DFT results

[r2SCAN+rVV10] RbLiHgTe2 in I-4m2: volume = 31.5 Å³ per atom
[DFT (r2SCAN)] Ni13Pd2 in P-1: volume = 11.3 Å³ per atom
[DFT (r2SCAN)] Ca3Ce2ZrP6 in C2/m: volume = 23.6 Å³ per atom
[DFT (r2SCAN)] Sc4NS3 in Cmmm: volume = 16.1 Å³ per atom
[DFT (r2SCAN)] Nb14RhGa in Cmmm: volume = 17.5 Å³ per atom
[r2SCAN+rVV10] C9H12LiNO3 in P-1: volume = 8.6 Å³ per atom
[r2SCAN+U] CdNiPuO6 in C2/c: volume = 12.5 Å³ per atom
[DFT (r2SCAN)] TbErCF2 in P3m1: volume = 14.4 Å³ per atom
[DFT (r2SCAN)] Sr2Pt4AgSn3 in P-4m2: volume = 22.8 Å³ per atom
[r2SCAN+rVV10] BaPtBiSb in Cmcm: volume = 29.1 Å³ per atom
[r2SCAN+rVV10] Ba3Tl4Sb4 in Immm: volume = 34.7 Å³ per atom
[DFT (r2SCAN)] Ca2YbReO6 in P21/c: volume = 12.7 Å³ per atom
[DFT (r2SCAN)] Sc7Au3N2 in Cmmm: volume = 17.1 Å³ per atom
[r2SCAN+rVV10] C14H9Cl3N2OS in P-1: volume = 12.2 Å³ per atom
[DFT (r2SCAN)] Mn13Ga9 in C2/m: volume = 14.8 Å³ per atom
[DFT (r2SCAN)] Ta4Ir5 in I4/mmm: volume = 15.8 Å³ per atom